t-phase HfO2 (space group P42/nmc) with 3.12 cation% Ca and 6.25 cation% Nb, relaxed lattice parameters and positions (zero stress), one Hf29Nb2CaO64 SQS, no configurational averaging by GGA-PBEsol (remark: not checked against measurements; the tetragonal cell is distorted, and is tetragonal only on average) => mean optical dielectric constant 5.26
one H sitting in an O vacancy of amorphous In-Ga oxide having In:Ga = 2:1, mean over 3 sites with 2 In and 2 Ga nearby by HSE (remark: a learned potential made the glass; not checked against measurements; leaves out levels buried in the valence band; some of its traps are shallow in r2SCAN, and may ionise in a larger cell) => filled KS defect level vs. CBM, q = -1 -0.81 eV
Si-terminated C54 TiSi2(010) with one adsorbed C atom per cell, cut with its top layer 0.72 Å above the next (Ti) layer, 163 Å² surface cell, with a the shortest axis and c the longest by r²SCAN (remark: the bare face reconstructs in this cell) => mean Si-C bond length between added atoms and substrate 1.78 angstrom, mean Ti-C bond length between added atoms and substrate 2.37 angstrom
polar orthorhombic (Pca21) Hf0.5Zr0.5O2 with Si on 6.25% of the cation sites, zero stress, single Hf15Zr15Si2O64 SQS, single domain, axis 1 ∥ long axis, axis 3 ∥ P (fluorite reference) by DFT-LDA (remark: not checked against measurements) => substrate-clamped piezoelectric response d33,f along c -4.17 pm/V